DFT results

Task: estimate the r2SCAN+rVV10 result for ML GeS (structure type: SnS) (at -2% strain along the zigzag axis with the other axis held, uniform polarization reversal at fixed lattice, s is the path length over all atoms) (remark: not checked against measurements).
Answer: ferroelectric displacement of the metal ions along armchair at s = 0.21 Å 0.58 Å, ferroelectric displacement of the metal ions along armchair at s = 0.42 Å 0.43 Å, ferroelectric displacement of the metal ions along armchair at s = 0.67 Å 0.25 Å, ferroelectric displacement of the metal ions along armchair at s = 1.1 Å 0.02 Å and ferroelectric displacement of the metal ions along armchair at s = 1.45 Å 0.00 Å